With GGA-PBE, we obtain for tetragonal CrSbO<sub>4</sub> (chromium antimonate) (space group I4<sub>1</sub>md, #109) a formation enthalpy of -1.61 eV atom⁻¹. Calculations on tetragonal VHfSi (space group P4/nmm, #129) with GGA-PBE yield a formation enthalpy of -0.73 eV atom⁻¹. With HSEsol, we obtain for TlAlI4 (space group P21/c) a formation enthalpy of -0.78 eV atom⁻¹. With r²SCAN, we obtain for tetragonal LiAuF<sub>4</sub> (lithium tetrafluoroaurate) (space group I4/mcm, #140) a formation enthalpy of -1.87 eV atom⁻¹. With r2SCAN+rVV10, we obtain for Ba2AgO2Cl (space group P63/mmc) a formation enthalpy of -2.27 eV atom⁻¹. With r²SCAN, we obtain for cubic TlCs<sub>2</sub>BF<sub>6</sub> (space group Fm-3m, #225) a formation enthalpy of -2.57 eV atom⁻¹. Calculations on orthorhombic Gd<sub>2</sub>RbF<sub>7</sub> (space group Cmcm, #63) with GGA-PBE yield a formation enthalpy of -3.78 eV atom⁻¹. With r2SCAN+U, we obtain for monoclinic Tc<sub>2</sub>V<sub>2</sub>O<sub>9</sub> (space group C2/m, #12) a formation enthalpy of -2.01 eV atom⁻¹. With r2SCAN+D3, we obtain for orthorhombic NaOH (sodium hydroxide) (space group Pbcm, #57) a formation enthalpy of -1.49 eV atom⁻¹. In experiments on NaOH (Cmcm), the formation enthalpy is -427 kJ/mol (298 K). Calculations on rhombohedral Al<sub>4</sub>Rh<sub>2</sub>Mn (space group R-3m, #166) with r²SCAN yield a formation enthalpy of -0.81 eV atom⁻¹. With PBE0, we obtain for hexagonal ThCaF<sub>6</sub> (space group P-6m2, #187) a formation enthalpy of -4.15 eV atom⁻¹. With r2SCAN+rVV10, we obtain for Ca2O(OH)2 (space group P-3m1) a formation enthalpy of -2.37 eV atom⁻¹. Calculations on Cs2HgPdCl6 (space group P4/mmm) with r2SCAN+rVV10 yield a formation enthalpy of -1.46 eV atom⁻¹. With r²SCAN, we obtain for rhombohedral SnMnSr<sub>2</sub>O<sub>6</sub> (space group R-3, #148) a formation enthalpy of -2.52 eV atom⁻¹. With r²SCAN, we obtain for cubic PaO<sub>2</sub>H (space group Fm-3m, #225) a formation enthalpy of -2.70 eV atom⁻¹. With r²SCAN, we obtain for trigonal Co<sub>3</sub>Li<sub>6</sub>O<sub>7</sub> (space group P-31m, #162) a formation enthalpy of -1.68 eV atom⁻¹. Calculations on orthorhombic RhFe<sub>7</sub>H (space group Pmm2, #25) with r²SCAN yield a formation enthalpy of -0.06 eV atom⁻¹. Calculations on MnVO3(AsO4) (space group P1) with r²SCAN yield a formation enthalpy of -1.87 eV atom⁻¹. With r²SCAN, we obtain for rhombohedral Al<sub>2</sub>RbF<sub>6</sub> (space group R-3m, #166) a formation enthalpy of -3.40 eV atom⁻¹. Calculations on monoclinic ZrScRbO<sub>4</sub> (space group P2<sub>1</sub>/m, #11) with r2SCAN+rVV10 yield a formation enthalpy of -3.36 eV atom⁻¹. With r²SCAN, we obtain for tetragonal ordered In<sub>0.5</sub>Al<sub>0.5</sub>S (space group I4/mcm, #140) a formation enthalpy of -0.93 eV atom⁻¹. With r²SCAN, we obtain for tetragonal NiLaSrO<sub>4</sub> (space group I4mm, #107) a formation enthalpy of -2.65 eV atom⁻¹. With HSE, we obtain for triclinic Nb<sub>3</sub>Ba<sub>2</sub>RbO<sub>10</sub> (space group P1, #1) a formation enthalpy of -2.83 eV atom⁻¹. With r²SCAN, we obtain for orthorhombic Ir<sub>5</sub>MgB<sub>4</sub> (space group Cmmm, #65) a formation enthalpy of -0.18 eV atom⁻¹.